Relaxed structures from a DFT study of Ga on Si's site near the interface of amorphous SiO2 on amorphous InGaZnO4

They can include metastable forms and reference structures, such as a clean host or a free molecule. Learned potentials proposed many of the starting structures, and made any amorphous part.

A periodic cell (Ga41In40O300Si69Zn40, net moment 1 μB), relaxed in HSE06:
490
Lattice="11 11 0 -11 11 0 0 0 26.3236" pbc="T T T"
O -4.135 4.546 0.003
Si 9.291 10.042 0.13
Si -1.636 10.056 0.093
O -6.146 10.166 0.103
O -3.313 9.896 0.225
O 7.599 9.883 0.19
O -1.195 11.53 0.402
O -4.208 12.809 0.369
O 6.727 12.877 0.399
O 1.528 7.523 0.476
O 9.678 11.511 0.507
O 1.519 18.494 0.532
Zn -2.143 2.163 0.557
Zn 0.391 5.851 0.589
Zn -2.112 13.126 0.576
O -6.366 14.488 0.593
O 4.65 14.719 0.571
Zn 0.35 16.822 0.617
Ga 6.299 11.136 0.718
In 5.227 5.708 0.784
O 2.19 10.521 0.838
O -8.753 10.558 0.805
Ga -4.654 11.087 0.757
O 2.136 13.553 0.751
O 2.471 2.639 0.858
In -5.631 5.768 0.914
O -1.514 6.073 1.018
O -1.575 17.048 0.99
O 6.508 7.375 1.061
O -4.411 7.453 1.127
O -0.963 9.023 1.173
O -1.049 19.985 1.195
In -2.443 7.641 1.843
In -2.543 18.593 1.829
Ga 0.916 8.698 1.935
Zn 2.972 14.89 2.006
Ga 0.892 19.663 1.955
O -1.985 3.231 2.17
O 0.972 4.75 2.217
In -9.002 12 2.247
In 1.91 12.03 2.222
O -1.953 14.202 2.171
O 1.008 15.742 2.203
Zn 2.834 4.014 2.302
O -4.926 10.782 2.523
O 6.046 10.759 2.478
O 4.301 5.371 2.641
Zn -6.37 9.375 2.708
Zn 4.61 9.378 2.741
O 4.303 16.386 2.685
O -8.261 8.452 2.835
O 2.722 8.456 2.831
Ga -0.362 3.59 2.874
Ga -0.327 14.597 2.877
O -0.008 7.476 3.118
O -10.223 10.228 3.108
O 0.749 10.246 3.128
O 0.001 18.446 3.121
O 0.421 1.97 3.214
O -5.005 13.811 3.207
O 5.973 13.814 3.199
O 0.426 12.997 3.327
O -7.461 10.924 3.405
O 3.514 10.927 3.381
Zn 7.836 13.466 3.442
Zn -3.139 13.465 3.46
O 3.106 13.531 3.46
O 8.123 8.521 3.636
O -7.905 13.536 3.553
O -2.843 8.544 3.654
Zn 3.651 6.992 3.764
Ga -5.441 15.492 3.785
Ga 5.535 15.486 3.806
Zn 3.67 17.984 3.766
O -4.008 5.592 3.947
Zn -3.58 10.29 3.897
Zn 7.414 10.289 3.853
O -3.994 16.599 3.934
Zn 0.803 16.87 3.941
Zn 0.734 5.898 3.992
In 5.036 12.181 4.039
In -5.94 12.186 4.069
Ga -8.747 9.807 4.158
Ga 2.234 9.839 4.163
O 8.55 11.834 4.229
O -5.858 8.214 4.285
O 5.126 8.196 4.285
O -2.44 11.833 4.261
O -0.662 4.474 4.526
O -0.658 15.498 4.519
In -0.361 0.607 4.616
In -0.361 11.607 4.669
In -1.06 8.165 4.77
In -1.075 19.133 4.751
O 2.429 6.061 4.906
Zn -4.165 7.381 4.864
Zn 6.824 7.379 4.876
O 2.426 17.123 4.957
Ga 2.553 13.19 5.194
O -4.813 10.878 5.317
O 6.175 10.87 5.277
Ga -8.435 13.163 5.277
In -2.612 4.919 5.39
O -9.288 11.538 5.414
O 1.731 11.547 5.412
In -2.602 15.926 5.391
O -6.239 15.545 5.45
O 4.751 15.551 5.47
O -3.707 14.149 5.611
O 7.283 14.144 5.601
O -8.378 8.996 5.725
O 2.619 8.991 5.709
O -0.459 9.825 5.731
O -0.515 20.829 5.673
O -2.401 6.936 5.82
O -2.421 17.94 5.826
O 4.247 12.857 5.919
Zn -5.934 9.303 6.003
Zn 5.059 9.306 5.994
O -6.731 12.847 5.953
O 0.197 6.981 6.079
O 0.18 18.008 6.102
O -0.891 1.833 6.296
O 1.865 3.543 6.323
Ga 3.159 4.965 6.294
O -0.89 12.844 6.33
O 1.863 14.548 6.277
Ga 3.151 15.963 6.309
Zn -0.142 3.627 6.366
In -3.064 12.247 6.385
In 7.932 12.239 6.354
Zn -0.137 14.64 6.352
Ga 1.876 7.528 6.544
Ga 1.883 18.508 6.529
Ga -5.351 14.511 6.756
Ga 5.646 14.508 6.754
O -4.755 7.945 6.982
O 6.236 7.952 6.981
O -1.558 4.775 7.289
In -8.989 10.467 7.271
In 2.001 10.477 7.263
O -1.555 15.782 7.295
O 2.995 6.377 7.44
Ga -0.99 6.61 7.492
O -2.813 10.514 7.489
O 8.172 10.521 7.479
O 2.992 17.368 7.464
Ga -0.987 17.62 7.51
Zn -0.952 9.814 7.612
O -6.753 10.136 7.591
O 4.236 10.142 7.575
O -4.864 12.831 7.633
O 6.125 12.823 7.612
Zn -0.961 20.818 7.562
O -4.41 4.903 7.679
Ga -6.487 11.955 7.699
Ga 4.497 11.962 7.668
O -4.409 15.907 7.684
Ga -3.465 8.85 7.917
Ga 7.531 8.854 7.912
O -7.001 14.888 7.907
O 3.993 14.878 7.912
O 1.574 8.608 8.179
O -8.263 12.255 8.182
O 2.735 12.254 8.19
O 1.58 19.607 8.187
Zn -0.648 1.633 8.345
O -1.775 8.108 8.251
O -1.779 19.123 8.252
Zn -5.295 6.621 8.404
Zn 5.71 6.624 8.405
O -10.693 10.96 8.44
Zn -0.637 12.645 8.363
O 8.484 13.227 8.444
Ga 2.382 3.018 8.453
O 0.32 10.969 8.465
O -2.51 13.23 8.468
Ga 2.387 14.014 8.466
Ga -3.038 4.024 8.61
Ga -3.035 15.03 8.613
O 0.544 3.237 8.754
O 0.371 6.145 8.764
O 0.555 14.249 8.753
O 0.365 17.156 8.785
In 2.291 6.961 9.404
Ga -4.188 12.491 9.42
Ga 6.807 12.482 9.399
In 2.292 17.964 9.411
O -6.647 7.635 9.51
O 4.349 7.636 9.501
O -4.146 9.12 9.622
O 6.851 9.12 9.619
Ga -0.221 4.675 9.657
In -6.245 9.611 9.749
In 4.753 9.613 9.734
O -5.974 11.709 9.696
O 5.022 11.707 9.684
Ga -0.219 15.678 9.666
Zn -6.179 15.079 9.83
Zn 4.823 15.078 9.836
O -2.052 4.893 9.927
O -4.38 14.311 9.941
O 6.62 14.301 9.93
O -2.05 15.893 9.935
Zn 0.915 9.648 10.005
Zn 0.904 20.637 9.989
O -7.892 14.015 10.249
O 3.113 14.014 10.26
O -4.7 6.134 10.434
O -4.696 17.144 10.434
O 3.497 5.555 10.57
O 3.498 16.554 10.576
O -8.149 10.123 10.753
O 2.852 10.121 10.755
O 7.659 11.726 10.834
In -2.656 9.702 10.925
In 8.345 9.707 10.918
O -0.699 10.355 10.87
O 10.303 10.358 10.866
O -3.34 11.728 10.855
In -7.859 12.121 11.012
In 3.15 12.118 11.011
O 1.386 7.992 11.088
O 1.386 18.995 11.095
Ga -3.062 5.838 11.22
Ga -3.061 16.841 11.224
O 0.534 4.976 11.319
Ga -6.214 6.731 11.32
Ga 4.785 6.732 11.317
O 0.538 15.972 11.327
O -1.23 2.503 11.447
Zn 2.366 4.281 11.525
O -1.225 13.506 11.451
Zn 2.37 15.281 11.531
O -2.019 7.274 11.678
O -2.01 18.27 11.684
In 7.743 13.647 11.819
In -3.25 13.66 11.828
Ga -0.409 0.898 11.871
Ga -0.41 11.898 11.873
O 1.286 1.592 12.005
O 1.289 12.585 12.004
O -6.242 8.493 12.058
O 4.758 8.491 12.052
In 0.132 6.91 12.349
O -5.268 13.508 12.364
O 5.726 13.507 12.352
In 0.135 17.908 12.354
Zn -0.434 3.843 12.613
O -3.391 4.628 12.572
Zn -0.422 14.838 12.624
O -3.391 15.637 12.58
In -8.299 8.915 12.729
In 2.703 8.916 12.731
O -3.422 9.492 12.836
O 7.586 9.492 12.832
O 4.578 5.716 13.07
O -7.382 12.144 13.073
O 3.62 12.139 13.075
O 4.58 16.714 13.075
O 2.204 6.865 13.383
O -1.065 11.042 13.435
O 9.941 11.043 13.437
O 2.205 17.862 13.381
O 2.47 4.178 13.457
Zn -2.487 7.898 13.539
Ga -5.24 9.201 13.533
Ga 5.766 9.201 13.519
Si -5.873 12.547 13.55
Si 5.131 12.545 13.542
O 2.472 15.174 13.463
Zn -2.48 18.9 13.539
O -0.756 5.502 13.648
O -0.593 8.382 13.701
O -5.064 11.14 13.675
O 5.943 11.14 13.661
O -0.736 16.495 13.66
O -0.586 19.384 13.709
O -9.619 10.126 13.759
O 1.375 10.122 13.758
Zn -3.086 11.205 13.792
Zn 7.921 11.196 13.815
Si 3.132 5.629 13.894
In -5.032 15.23 13.892
In 5.975 15.229 13.892
Si 3.132 16.628 13.896
In 1.925 2.077 14.009
O -2.756 13.105 14.02
In 1.926 13.068 14.009
O 8.246 13.099 14.015
O -0.123 2.701 14.146
Si -0.156 9.869 14.156
O -0.123 13.687 14.152
Si -0.148 20.873 14.159
O -4.339 7.764 14.404
O 6.66 7.766 14.401
O -6.907 9.226 14.514
O 4.098 9.242 14.5
O 5.135 13.548 14.778
O -5.878 13.553 14.785
Si -1.512 2.557 14.975
Si -1.512 13.551 14.983
Si -1.233 5.458 15.19
Si -1.223 16.458 15.198
O -2.336 6.647 15.412
O -2.334 17.645 15.399
O -1.898 4.031 15.535
O -4.631 5.309 15.522
O 3.437 5.646 15.48
O -4.628 16.309 15.52
O 3.427 16.654 15.483
Si -3.984 6.735 15.621
O -1.879 15.028 15.55
Si -3.98 17.734 15.614
O -0.625 10.015 15.718
O -0.611 21.027 15.722
O -8.884 13.011 15.98
O 2.108 13.009 15.982
O 0.046 5.692 16.126
Si -6.929 9.694 16.08
Si 4.08 9.709 16.066
O 0.042 16.722 16.147
O -1.237 1.561 16.212
O -1.256 12.543 16.213
O -5.602 10.587 16.291
O 5.402 10.612 16.277
O 7.917 10.816 16.419
O -8.233 10.524 16.512
O 2.771 10.525 16.505
O -3.093 10.783 16.462
Si 9.527 11.027 16.648
Si -1.484 11.008 16.653
Si 3.604 5.136 17.014
O -4.336 7.404 17.043
O 6.683 7.401 17.04
Si 3.595 16.131 17.011
O -6.77 8.452 17.083
O 4.254 8.461 17.055
Si -8.514 12.004 17.148
Si 2.484 12.002 17.147
O 4.387 14.749 17.061
O -6.602 14.755 17.081
Si 6.538 11.221 17.222
Si -4.476 11.191 17.251
O -4.683 12.787 17.396
O 6.319 12.813 17.388
O 2.102 4.99 17.622
Si 0.584 5.541 17.627
O 2.097 15.978 17.628
Si 0.586 16.545 17.642
Si -5.729 7.502 17.865
Si 5.287 7.517 17.853
Si -6.025 13.538 17.943
Si 4.966 13.545 17.936
O 4.471 6.136 17.954
O -7.202 12.431 18.015
O 3.799 12.43 18.008
O 4.464 17.117 17.96
O 0.554 7.037 18.25
O -1.071 10.77 18.183
O 9.917 10.79 18.184
O -9.716 11.911 18.224
O 1.288 11.905 18.23
O 0.576 18.027 18.298
O -0.401 4.582 18.489
O -0.403 15.582 18.492
O -4.505 10.537 18.73
O 6.547 10.564 18.698
Si -0.075 11.72 19.042
Si -0.069 0.721 19.05
O -0.899 13.095 19.248
O -0.879 2.098 19.284
O -5.259 8.083 19.308
O 5.758 8.129 19.284
O -5.607 14.103 19.409
O 5.358 14.115 19.407
O 2.587 8.215 19.51
O 2.607 19.151 19.603
Si 1.176 7.437 19.67
Si -0.652 14.597 19.745
Si 1.178 18.403 19.733
Si -0.636 3.61 19.759
Si -5.108 9.6 19.892
Si 5.89 9.656 19.852
O 4.356 10.063 20.203
O -6.625 9.982 20.33
O 3.153 4.009 20.381
O 1.439 6.081 20.491
O 0.186 8.419 20.484
O -10.738 11.034 20.463
O 0.236 11.06 20.472
O 3.127 14.971 20.473
O 0.189 19.398 20.534
Si -6.269 14.886 20.64
O 1.402 17.04 20.556
O 0.681 3.583 20.676
O -1.87 4.116 20.698
O 0.651 14.543 20.683
Si 4.715 14.853 20.674
O -1.888 15.107 20.678
O 5.269 5.408 20.802
Si 3.345 8.935 20.752
Si -7.656 8.865 20.863
O 5.237 16.378 20.867
Si 1.829 4.625 21.04
Si 1.785 15.58 21.098
O -4.236 9.722 21.235
O 6.709 9.814 21.224
Si 0.618 9.749 21.314
Si 0.62 20.742 21.344
O 4.125 7.787 21.59
O 2.205 9.661 21.637
O -6.951 7.691 21.741
O -8.803 9.631 21.703
Si 5.068 6.53 21.948
O 5.021 14.016 22.017
O -6.005 14.069 22.01
Si -6.004 6.427 22.07
Si -2.15 3.973 22.286
O 6.561 7.03 22.273
Si -2.175 14.965 22.262
O -4.54 6.97 22.433
O -3.438 14.011 22.526
O 7.592 14.005 22.547
O 2.002 4.785 22.623
O -0.145 9.793 22.715
Si -4.218 10.35 22.745
O -4.905 11.814 22.738
O 1.902 15.729 22.694
O -0.154 20.832 22.736
O -2.102 8.032 22.843
Si 6.757 10.359 22.762
O 6.096 11.829 22.888
Si -4.877 13.4 22.942
O -2.042 19.018 22.887
O -0.807 3.484 23.026
O -2.489 5.414 22.998
Si 6.15 13.427 22.999
O -0.844 14.446 23.011
O -2.482 16.404 22.984
O -2.64 10.596 23.078
O 8.337 10.573 23.086
O 4.407 5.812 23.247
Si -3.157 6.882 23.216
Si -3.138 17.885 23.177
O 4.339 16.601 23.327
Si -1.546 9.461 23.399
Si 9.457 9.472 23.427
Si 2.949 5.325 23.802
O 6.088 9.344 23.8
O -4.878 9.394 23.843
Si 2.889 16.109 23.896
O 2.255 6.649 24.457
O -5.219 13.765 24.485
O 5.799 13.89 24.514
Si -0.406 3.505 24.607
Si -0.458 14.493 24.585
O 2.305 17.397 24.699
O -3.437 6.923 24.824
O 2.946 14.773 24.822
O -3.497 17.885 24.772
O 0.729 2.446 24.936
O 3.126 4.149 24.855
O 0.722 13.427 24.857
O -1.277 9.404 24.981
O -1.292 20.44 25.012
O -8.139 9.086 25.12
O 2.81 9.207 25.068
O -7.696 11.862 25.051
O 2.999 12.016 25.131
O -0.152 5.029 25.179
O -0.176 15.986 25.186
O -1.862 3.225 25.331
Ga -8.497 13.492 25.261
O -1.895 14.198 25.327
Si 2.234 13.441 25.458
Si 2.674 7.679 25.618
In -4.855 8.433 25.618
In 6.106 8.424 25.586
In -2.395 16.26 25.636
In -2.32 5.289 25.65
Si 2.725 18.58 25.723
Si -7.728 10.489 25.882
Si 3.18 10.569 25.892
O 4.207 7.254 26.09
Si -5.055 14.071 26.055
Si 5.954 14.197 26.092
O -6.732 7.22 26.182
O 4.784 10.338 26.306
O -4.249 15.494 26.268

A periodic cell (Ga41In40O300Si69Zn40, charge -1), relaxed in HSE06:
490
Lattice="11 11 0 -11 11 0 0 0 26.3236" pbc="T T T"
O -4.114 4.531 0.007
O 4.791 10.324 0.005
Si -1.68 10.069 0.099
Si 9.319 10.056 0.112
O -3.362 9.93 0.22
O 7.628 9.916 0.183
O -6.231 10.096 0.229
O -1.235 11.54 0.408
O -4.276 12.839 0.376
O 6.747 12.873 0.392
Zn -2.089 2.167 0.507
O 1.541 7.506 0.496
O 9.737 11.516 0.501
O 1.585 18.413 0.543
Zn 0.436 5.777 0.57
Zn -2.162 13.135 0.571
O -6.336 14.666 0.611
O 4.667 14.708 0.572
Zn 0.394 16.797 0.617
Ga 6.31 11.139 0.724
O 2.152 13.52 0.734
O -8.917 10.297 0.832
O 2.186 10.491 0.835
Ga -4.72 11.11 0.753
O 2.094 2.485 0.906
In -5.581 5.751 0.944
In 5.311 5.75 0.851
O -1.472 6.053 0.997
O -1.52 17.038 0.994
O -4.349 7.425 1.133
O 6.577 7.42 1.086
O -0.982 9.035 1.163
O -1.001 19.996 1.155
In -2.453 18.603 1.83
In -2.379 7.606 1.875
Ga 0.922 8.698 1.923
Ga 0.987 19.725 1.885
Zn 2.984 3.814 2.019
Zn 3 14.871 1.986
O -1.879 3.18 2.149
O 1.036 4.765 2.217
In -9.141 11.943 2.182
In 1.919 12.014 2.218
O -1.933 14.191 2.171
O 1.042 15.717 2.202
O -4.939 10.826 2.528
O 6.062 10.767 2.485
O 4.314 5.4 2.665
Zn -6.397 9.413 2.664
Zn 4.623 9.374 2.745
O 4.325 16.378 2.693
O 2.718 8.451 2.844
Ga -0.264 3.582 2.876
O -8.254 8.463 2.856
Ga -0.31 14.592 2.876
O -0.031 7.488 3.108
O 0.755 10.248 3.121
O 0.036 18.483 3.08
O 0.745 21.246 3.148
O -4.975 13.836 3.211
O 6.024 13.813 3.21
O -7.513 10.956 3.337
O 0.457 13.002 3.342
O 0.518 2.025 3.434
O 3.525 10.921 3.377
O 3.14 13.52 3.444
Zn 7.889 13.454 3.387
Zn -3.132 13.458 3.452
O 8.16 8.534 3.632
O -7.782 13.587 3.558
Zn 3.662 6.972 3.746
O -2.83 8.559 3.656
Ga -5.463 15.5 3.792
Ga 5.559 15.48 3.815
Zn 3.693 17.997 3.762
O -3.988 5.596 3.924
Zn 0.798 5.901 3.903
Zn -3.607 10.299 3.887
Zn 7.431 10.293 3.861
O -3.994 16.602 3.942
Zn 0.828 16.897 3.894
In -5.992 12.229 4.033
In 5.05 12.184 4.031
Ga -8.747 9.843 4.172
Ga 2.24 9.833 4.16
O 8.563 11.843 4.244
O -5.843 8.239 4.252
O 5.137 8.203 4.284
O -2.438 11.829 4.261
O -0.646 4.505 4.512
O -0.646 15.516 4.502
In -0.354 0.608 4.681
In -0.36 11.608 4.665
In -1.03 19.144 4.731
Zn -4.161 7.395 4.837
In -1.055 8.163 4.788
Zn 6.845 7.386 4.856
O 2.44 17.13 4.944
O 2.414 6.13 4.953
Ga -8.459 13.192 5.206
Ga 2.556 13.189 5.173
O -4.846 10.912 5.296
O 6.186 10.877 5.281
In -2.585 4.933 5.369
O -9.252 11.534 5.445
O 1.735 11.549 5.404
In -2.595 15.931 5.375
O -6.231 15.585 5.472
O 4.764 15.558 5.472
O -3.706 14.162 5.633
O 7.289 14.176 5.636
O -8.348 9.004 5.723
O 2.622 9.003 5.718
O -0.444 9.83 5.733
O -0.493 20.82 5.709
O -2.421 6.947 5.823
O -2.389 17.949 5.814
O 4.247 12.856 5.907
Zn -5.942 9.323 5.978
Zn 5.066 9.305 5.986
O -6.754 12.873 5.964
O 0.181 7.009 6.115
O 0.202 18.014 6.096
O -0.899 1.85 6.331
O 1.864 3.547 6.32
Zn -0.138 3.645 6.334
Ga 3.154 4.968 6.296
O -0.891 12.857 6.316
O 1.867 14.55 6.255
Zn -0.132 14.651 6.325
Ga 3.151 15.965 6.295
In -3.08 12.25 6.37
In 7.925 12.256 6.359
Ga 1.889 7.512 6.518
Ga 1.903 18.518 6.518
Ga -5.358 14.513 6.753
Ga 5.659 14.528 6.764
O -4.776 7.957 6.972
O 6.245 7.952 6.972
O -1.561 4.785 7.296
In -8.98 10.476 7.285
In 1.995 10.476 7.254
O -1.552 15.785 7.287
O 2.99 6.37 7.458
Ga -0.989 6.618 7.518
O -2.82 10.511 7.463
O 8.175 10.531 7.483
O 3 17.368 7.458
Ga -0.989 17.629 7.486
Zn -0.959 9.821 7.607
O -6.746 10.148 7.59
O 4.249 10.147 7.569
Ga 4.496 11.97 7.647
O -4.866 12.831 7.64
O 6.12 12.834 7.618
Zn -0.959 20.819 7.588
O -4.427 4.918 7.717
Ga -6.496 11.972 7.674
O -4.417 15.907 7.701
Ga -3.476 8.851 7.897
Ga 7.534 8.86 7.902
O -7.003 14.888 7.917
O 3.988 14.879 7.907
O 1.587 8.616 8.19
O -8.256 12.247 8.242
O 2.738 12.252 8.186
O 1.591 19.612 8.186
O -1.787 8.119 8.263
Zn -0.636 12.655 8.339
O -1.781 19.122 8.257
Zn -0.646 1.645 8.356
Zn -5.311 6.635 8.396
Zn 5.708 6.623 8.395
Ga 2.385 3.019 8.453
O -10.69 10.967 8.456
O 0.316 10.977 8.456
O -2.509 13.227 8.465
O 8.478 13.232 8.463
Ga 2.39 14.012 8.465
Ga -3.033 4.034 8.608
Ga -3.033 15.026 8.603
O 0.562 14.255 8.747
O 0.551 3.24 8.77
O 0.362 6.157 8.795
O 0.361 17.165 8.777
In 2.295 6.966 9.404
Ga -4.189 12.484 9.421
Ga 6.803 12.489 9.405
In 2.288 17.964 9.404
O -6.651 7.64 9.514
O 4.359 7.639 9.501
O -4.151 9.123 9.606
O 6.849 9.124 9.608
Ga -0.218 4.673 9.668
In -6.247 9.618 9.729
In 4.751 9.619 9.713
O -5.968 11.709 9.71
O 5.023 11.711 9.688
Ga -0.218 15.685 9.653
Zn -6.173 15.083 9.823
Zn 4.825 15.088 9.825
O -2.051 4.887 9.941
O -4.374 14.306 9.946
O 6.617 14.306 9.941
O -2.049 15.883 9.934
Zn 0.924 9.64 9.987
Zn 0.911 20.64 9.992
O -7.885 14.027 10.258
O 3.116 14.014 10.26
O -4.701 6.143 10.446
O -4.694 17.141 10.44
O 3.497 5.567 10.576
O 3.496 16.556 10.575
O -8.149 10.118 10.755
O 2.858 10.119 10.754
O 7.656 11.729 10.843
In -2.651 9.684 10.902
In 8.34 9.707 10.904
O -0.693 10.337 10.86
O 10.3 10.348 10.868
O -3.327 11.72 10.853
In -7.852 12.121 10.985
In 3.162 12.116 11.007
O 1.392 7.992 11.098
O 1.385 18.991 11.096
Ga -3.064 5.839 11.224
Ga -3.059 16.835 11.22
O 0.537 4.971 11.332
Ga -6.219 6.733 11.322
Ga 4.789 6.736 11.317
O 0.538 15.969 11.32
O -1.217 13.498 11.448
O -1.227 2.5 11.452
Zn 2.374 4.288 11.528
Zn 2.371 15.281 11.528
O -2.015 7.273 11.675
O -2.008 18.262 11.682
In -3.243 13.665 11.811
In 7.745 13.66 11.812
Ga -0.408 0.892 11.865
Ga -0.405 11.885 11.854
O 1.29 1.577 11.997
O 1.293 12.572 12
O -6.25 8.484 12.072
O 4.755 8.485 12.065
In 0.136 6.904 12.348
In 0.133 17.901 12.349
O -5.254 13.502 12.368
O 5.733 13.505 12.367
Zn -0.426 3.836 12.621
O -3.392 4.633 12.582
Zn -0.415 14.829 12.619
O -3.385 15.634 12.582
In -8.301 8.914 12.727
In 2.701 8.912 12.728
O -3.43 9.479 12.812
O 7.578 9.487 12.818
O 4.582 5.71 13.075
O -7.375 12.138 13.057
O 3.624 12.136 13.076
O 4.574 16.708 13.081
O 2.205 6.859 13.39
O -1.061 11.035 13.421
O 9.941 11.038 13.433
O 2.2 17.857 13.387
O 2.472 4.174 13.461
Zn -2.487 7.899 13.534
Ga -5.242 9.195 13.535
Ga 5.763 9.198 13.526
Si -5.87 12.54 13.546
O 2.465 15.169 13.463
Zn -2.485 18.899 13.53
O -0.759 5.497 13.649
Si 5.133 12.543 13.552
O -0.594 8.376 13.701
O -5.063 11.131 13.678
O 5.944 11.137 13.674
Zn -3.083 11.204 13.726
O -0.74 16.485 13.655
O -0.591 19.377 13.706
O -9.622 10.117 13.767
O 1.375 10.116 13.768
Zn 7.922 11.202 13.771
Si 3.135 5.624 13.896
In -5.029 15.222 13.89
In 5.972 15.228 13.895
Si 3.126 16.622 13.9
In 1.933 2.065 13.993
O -2.755 13.093 14.009
In 1.924 13.056 14.003
O 8.249 13.1 14.014
O -0.118 2.689 14.151
Si -0.159 9.864 14.154
O -0.123 13.678 14.155
Si -0.154 20.865 14.158
O -4.327 7.772 14.418
O 6.672 7.773 14.412
O -6.904 9.22 14.527
O 4.096 9.236 14.511
O -5.879 13.544 14.782
O 5.131 13.547 14.788
Si -1.509 2.548 14.977
Si -1.516 13.536 14.978
Si -1.227 5.453 15.193
Si -1.229 16.442 15.192
O -2.332 6.639 15.423
O -2.331 17.633 15.408
O -1.885 4.023 15.543
O -4.633 5.312 15.524
O 3.44 5.644 15.483
O -1.89 15.014 15.541
O -4.63 16.309 15.516
O 3.422 16.645 15.489
Si -3.977 6.734 15.629
Si -3.976 17.731 15.619
O -0.643 10.008 15.71
O -0.63 21.012 15.718
O -8.869 13.001 15.964
O 2.113 12.998 15.976
O 0.057 5.702 16.119
Si -6.926 9.691 16.09
Si 4.075 9.701 16.077
O 0.044 16.688 16.137
O -1.248 1.544 16.211
O -1.268 12.531 16.213
O -5.606 10.595 16.304
O 5.392 10.611 16.291
O -8.236 10.512 16.52
O 2.763 10.513 16.518
O -3.099 10.768 16.508
O 7.906 10.798 16.456
Si -1.493 10.997 16.66
Si 9.516 11.011 16.652
Si 3.607 5.13 17.013
O 6.682 7.394 17.047
Si 3.594 16.13 17.019
O -4.328 7.397 17.055
O -6.759 8.453 17.099
O 4.252 8.455 17.07
Si -8.513 12 17.14
Si 2.481 11.995 17.148
O -6.601 14.748 17.078
O 4.383 14.746 17.075
Si 6.525 11.211 17.243
Si -4.484 11.19 17.276
O -4.685 12.787 17.419
O 6.315 12.806 17.402
O 2.106 4.985 17.621
Si 0.59 5.539 17.621
O 2.096 15.985 17.639
Si 0.573 16.519 17.638
Si -5.719 7.499 17.878
Si 5.286 7.508 17.862
Si 4.961 13.538 17.945
O 4.474 6.125 17.958
O -7.207 12.426 18.015
O 3.795 12.422 18.012
Si -6.034 13.536 17.953
O 4.47 17.114 17.966
O -1.054 10.749 18.183
O 9.928 10.771 18.183
O -9.722 11.922 18.206
O 1.285 11.918 18.231
O 0.559 7.029 18.261
O 0.522 17.998 18.297
O -0.401 4.57 18.461
O -0.405 15.538 18.478
O 6.507 10.559 18.722
O -4.538 10.541 18.758
Si -0.069 0.721 19.037
Si -0.071 11.704 19.047
O -0.897 2.089 19.256
O -5.251 8.077 19.325
O 5.751 8.112 19.298
O -0.915 13.065 19.267
O -5.638 14.104 19.422
O 5.347 14.099 19.421
O 2.586 8.177 19.555
O 2.559 19.107 19.593
Si -0.661 3.603 19.73
Si 1.165 7.414 19.693
Si -0.651 14.57 19.747
Si 1.115 18.388 19.732
Si -5.143 9.598 19.913
Si 5.872 9.635 19.875
O -6.677 9.943 20.314
O 4.341 10.022 20.256
O 3.115 3.984 20.412
O 3.133 15.069 20.431
O 1.403 6.056 20.511
O 0.174 8.404 20.498
O -10.721 11.048 20.451
O 0.257 11.04 20.471
O 0.137 19.415 20.502
O -1.925 4.116 20.62
O 1.301 17.038 20.588
O 0.638 3.572 20.671
O 0.672 14.509 20.66
Si -6.304 14.871 20.661
Si 4.707 14.86 20.675
O -1.877 15.099 20.682
O 5.229 5.394 20.829
Si -7.697 8.819 20.849
Si 3.333 8.89 20.807
O 5.306 16.355 20.885
Si 1.788 4.6 21.07
Si 1.768 15.585 21.087
O 6.706 9.792 21.238
Si 0.609 9.732 21.33
O -4.307 9.753 21.276
Si 0.596 20.742 21.326
O -6.995 7.636 21.715
O 4.095 7.744 21.661
O -8.835 9.584 21.698
O 2.189 9.626 21.678
Si 5.024 6.472 22.016
O 4.936 13.998 22.021
O -6.026 14.052 22.022
Si -6.006 6.411 22.068
Si -2.222 3.994 22.208
O 6.513 6.98 22.346
Si -2.174 14.968 22.267
O -4.585 7.035 22.461
O -3.456 14.042 22.534
O 7.512 14.034 22.469
O 1.949 4.766 22.65
O -0.17 9.802 22.721
O 1.908 15.685 22.684
O -0.184 20.844 22.711
O -2.131 8.054 22.832
Si -4.249 10.377 22.788
Si 6.742 10.365 22.769
O -4.92 11.845 22.818
O -0.887 3.507 22.945
O -2.544 5.441 22.897
O 6.064 11.83 22.867
O -2.087 19.046 22.854
Si -4.893 13.438 22.983
Si 6.102 13.429 22.98
O -0.841 14.431 23.003
O -2.451 16.421 22.98
O -2.66 10.617 23.069
O 8.319 10.604 23.086
Si -3.18 6.897 23.2
Si -3.143 17.885 23.191
O 4.366 5.708 23.29
O 4.348 16.556 23.308
Si -1.576 9.477 23.4
Si 9.431 9.489 23.408
O 6.088 9.355 23.819
Si 2.906 5.213 23.864
O -4.889 9.428 23.904
Si 2.911 16.041 23.881
Si -0.455 3.46 24.515
O 2.275 6.566 24.537
O -5.229 13.853 24.51
O 5.801 13.886 24.507
Si -0.447 14.457 24.578
O 0.638 2.345 24.73
O 2.331 17.31 24.705
O -3.423 6.903 24.812
O 0.732 13.385 24.836
O 2.976 14.698 24.789
O -3.449 17.902 24.793
O 3.012 4.011 24.887
O -1.326 9.418 24.983
O -1.298 20.449 24.987
O -0.16 4.962 25.149
O -8.119 8.987 25.098
O 2.826 9.162 25.074
O 3.001 11.962 25.118
O -7.811 11.764 25.191
O -0.146 15.946 25.183
O -1.917 3.206 25.254
O -1.882 14.174 25.315
Ga 2.316 2.387 25.411
Si 2.242 13.389 25.441
In -2.3 5.278 25.642
In 6.139 8.43 25.604
In -2.338 16.26 25.633
Si 2.705 7.64 25.652
In -4.831 8.414 25.65
Si 2.766 18.489 25.719
Si -7.815 10.363 25.946
Si 3.187 10.527 25.896
O 4.25 7.264 26.125
Si -5.061 14.162 26.085
Si 5.97 14.188 26.086
O -6.682 7.158 26.167
O -4.158 15.525 26.288
